Simulation summary

CsK3Cl4 (space group Cmmm) was studied in rev-vdW-DF2, where its average volume per atom equals 34 Å3/atom.
Within PET-OMAD-S (machine-learned potential), Al₃BP₃Sb (space group No. 156) is found to have an average volume per atom of 20 Å3/atom.
Zn7S6Se (space group R3m) was studied in r2SCAN, where its average volume per atom equals 20 Å3/atom.
ZnSiP₂ (zinc silicon diphosphide) (space group No. 8) was studied in vdW-DF2, where its average volume per atom equals 21 Å3/atom.
intermetallic Zr₆Ta₃IrRh₂ (space group No. 65) was studied in r2SCAN, where its average volume per atom equals 19 Å3/atom.
Within AM05, intermetallic Mo₄Ru₃Al (space group No. 123) is found to have an average volume per atom of 14 Å3/atom.
Within LDA, ordered Mg₀.₅Cd₀.₅S (space group No. 160) (at 1.5 GPa) is found to have an average volume per atom of 23 Å3/atom.
ordered CaZn₁.₅Cd₀.₅GaAl (space group No. 5) was studied in PET-OMat-S (machine-learned potential), where its average volume per atom equals 20 Å3/atom.
Within PET-OMat-S+D3(BJ) (machine-learned potential), As₃PSe₆ (space group No. 6) is found to have an average volume per atom of 23 Å3/atom.
Within SevenNet-0 (machine-learned potential), intermetallic NiPtSn₂ (space group No. 164) is found to have an average volume per atom of 19 Å3/atom.
CdRhNiTl (space group F-43m) was studied in rMS-RPBEl, where its average volume per atom equals 16 Å3/atom.
Within LDA, Ga2SeS (space group R3m) (+0.5% uniaxial strain along [1-100]) is found to have an average volume per atom of 22 Å3/atom.